Simulation summary

| formula | system | theory | remark | reverse H/D kinetic isotope effect at 125 °C | reverse H/D kinetic isotope effect at 400 °C |
|---|---|---|---|---|---|
| regular Al-O bond in the near-interface region of Al2O3 on the As-terminated (001) surface of In0.5Ga0.5As | 1.0 Å into the amorphous Al2O3 from interface 1, the upper As-terminated (001) face of In0.5Ga0.5As against Al2O3, total charge 0, reaction: Al-O + HCl → Al-Cl + H-O | r²SCAN + harmonic transition-state theory | one path at one site in one model; the bonds that change differ from those named; an end point may not be fully relaxed; more than one step, with one saddle converged; only H's modes are counted; no tunnelling; not checked against measurements | 4.7 | 2.6 |